DFT results

compound  symmetry  case  theory  remark  result
monoclinic ZrO2  P21/c  Cl on O's site next to Si on Zr's site, charge 0, spin 1/2, on the O site with 3 Zr at a mean 2.09 Å, about C1 symmetry, nucleus: Zr with 7 O at 2.05 to 2.31 Å, 3.3 Å from the atom with the most spin  r2SCAN on HSE06 geometries  not checked against measurements; this charge is never the stable one  quadrupolar coupling constant of ⁹¹Zr -22.5 MHz
HfZrO4 (HZO)  Pc, monoclinic  Si–Ga defect pair (Si(Hf)–Ga(Hf)), polar orthorhombic phase, Hf and Zr in alternate (001) planes, charge 0, spin 1/2, about C1 symmetry, nucleus: Zr with 7 O at 2.01 to 2.39 Å, 2.39 Å from the atom with the most spin  r2SCAN on HSE06 geometries  a lower, rearranged state exists  quadrupolar coupling constant of ⁹¹Zr -54.6 MHz; N↑ − N↓ in the atom's Voronoi cell -0.004 electrons
zircon (ZrSiO4)  -  H–La defect pair (H(i)–La(Zr)), charge -1, spin 1/2, about C1 symmetry, nucleus: Zr with 8 O at 2.15 to 2.36 Å, with the most spin  r2SCAN on HSE06 geometries  not checked against measurements; this charge is never the stable one  quadrupolar coupling constant of ⁹¹Zr -42.7 MHz
m-hafnium oxide  -  Zr–Ta defect pair (Zr(Hf)–Ta(Hf)), charge 0, spin 1/2, about C1 symmetry, nucleus: Zr with 7 O at 2.04 to 2.28 Å, part of the defect, 3.4 Å from the atom with the most spin  DD-PBE0 on HSE06 geometries  not checked against measurements  quadrupolar coupling constant of ⁹¹Zr -20.2 MHz